Computed values

MoP (space group P-6m2) (at 8 gigapascals) was studied in DFT (PBE), where its density of states within about 0.2 eV of the Fermi energy equals 0.381 states/eV per atom and its ⟨v_F⟩ equals 6.308 10⁵ m/s.
ZnCuSTe (space group R3m) was studied in DFT (PBEsol), where its density of states within about 0.2 eV of the Fermi energy equals 0.547 states/eV per atom and its ⟨v_F⟩ equals 4.467 10⁵ m/s.
Ti2CN (space group P4/mmm) was studied in DFT (r2SCAN), where its density of states within about 0.2 eV of the Fermi energy equals 0.302 states/eV per atom and its ⟨v_F⟩ equals 6.280 10⁵ m/s.
Within DFT (PBEsol), β-tin Si (space group I4_1/amd) is found to have a density of states within about 0.2 eV of the Fermi energy of 0.352 states/eV per atom, a ⟨v_F⟩ of 12.84 10⁵ m/s, a G_H of 54.40 GPa, an E_VRH of 141.1 GPa, a C11 of 170.4 GPa and a C12 of 113.2 GPa. As measured, Si (Fd-3m) has a shear modulus of 66.2 GPa and a Young's modulus of 161 GPa (polycrystal).
Within DFT (r2SCAN), K2WCl6 (space group Fm-3m) is found to have a density of states within about 0.2 eV of the Fermi energy of 1.184 states/eV per atom.
Within DFT-LDA, RuTaN (space group P4/nmm) is found to have a density of states within about 0.2 eV of the Fermi energy of 0.706 states/eV per atom.
Within DFT (PBE), RhCu (space group P-3m1) (at the lattice parameters of RuRh) is found to have a density of states within about 0.2 eV of the Fermi energy of 1.185 states/eV per atom and a ⟨v_F⟩ of 3.153 10⁵ m/s.
Within DFT-LDA, Mo2WTa (space group Fm-3m) is found to have a density of states within about 0.2 eV of the Fermi energy of 0.461 states/eV per atom.
Within DFT-LDA, ordered AlP0.5Sb0.5 (space group R3m) (at the lattice parameters of Al2PAs) is found to have a density of states within about 0.2 eV of the Fermi energy of 0.040 states/eV per atom.
Within DFT (PBEsol), TiTaCN (space group P3m1) is found to have a density of states within about 0.2 eV of the Fermi energy of 0.273 states/eV per atom, a ⟨v_F⟩ of 4.332 10⁵ m/s, a G_H of 163.4 GPa, an E_VRH of 415.9 GPa, a C11 of 588.7 GPa and a C12 of 177.3 GPa.
TiTaC2 (space group P4/mmm) was studied in WC, where its density of states within about 0.2 eV of the Fermi energy equals 0.295 states/eV per atom and its ⟨v_F⟩ equals 6.974 10⁵ m/s.
Within PW91, NiAgAl (space group I4mm) (on the lattice of NiCuAl) is found to have a density of states within about 0.2 eV of the Fermi energy of 0.379 states/eV per atom and a ⟨v_F⟩ of 7.795 10⁵ m/s.